Computed values

transition-state theory on ωB97M-V//r2SCAN+rVV10 with a CCSD(T) cluster correction gives the etch step (*O)2SiF2 + Cl(g) → (*O)SiClF2 + *O• (Cl• breaking the Si-O back bond, from the Si side; once the site has reacted with 1 HF) on amorphous SiO2 (4.1 F nm⁻²) (starting geometry around one Si atom: Si-F bonds of 1.56 and 1.57 Å, Si-O bonds of 1.60 and 1.60 Å, in a cell of 1.45 nm²) (remark: this method missed its lab check on barriers; one patch of a glass that a learned potential made; one site of one small amorphous model; semilocal DFT tends to lower or remove radicals' barriers; the surface is metastable, as it has a lower form) a log10(k/s⁻¹) from the adsorbed state at 25 °C of -15.9 and a log10(k/s⁻¹) from the adsorbed state at 250 °C of -3.9.
transition-state theory on rev-vdW-DF2//r2SCAN+rVV10 predicts that the reaction Si2H6(g) → SiH3* + SiH3* (dissociative adsorption) at the two atoms of one dimer (bare Si and bare Si) on otherwise H-covered Si(001)-2×1, with one Ge atom just under the site (2.36 nm² cell) (remark: r2SCAN+rVV10 missed its lab check on barriers) has a log10(k/s⁻¹) from the adsorbed state at 800 °C of 10.2 and a log10(k/s⁻¹) from the adsorbed state at 1000 °C of 10.6.
transition-state theory on rev-vdW-DF2//r2SCAN+rVV10 predicts that the reaction Cl* + H* → HCl(g) (recombinative desorption; both atoms leave one Ge atom) with both atoms from the first of two neighbouring top atoms that aren't dimerised (GeH-Cl and GeH-H) on otherwise H-passivated Si(001)-2×1 surface (periodic surface cell, 2.36 nm²) (remark: r2SCAN+rVV10 missed its lab check on barriers) has a log10 of k in 1/s for the activated step at a temperature of 400 °C of 1.8, a log10 of k in 1/s for the activated step at a temperature of 600 °C of 4.6, a log10 of k in 1/s for the activated step at a temperature of 800 °C of 6.3 and a log10 of k in 1/s for the activated step at a temperature of 1000 °C of 7.5.